Simulation summary

1. CsCl-type CoGa, (001)-plane biaxial strain: -3%: PBEsol electronic density of states near the Fermi level (within about 0.2 eV) 0.509 states/eV per atom, average Fermi velocity 3.556 10⁵ m/s, energy difference ΔE with respect to the unstrained lattice 6.582 meV per atom, mean in-plane stress σ∥ (positive = tensile) -3.482 GPa
2. SnCd3Se2Te2 [Pm], in the unit cell of SnGe3Se2Te2: PBEsol electronic density of states near the Fermi level (within about 0.2 eV) 0.243 states/eV per atom